- O₂RbY [P6₃/mmc, no. 194]: r²SCAN calculated least direct gap 4.56 eV
- Cs₃O₆Sb₂Y [P-3m1, no. 164]: HSE06 calculated least direct gap 3.89 eV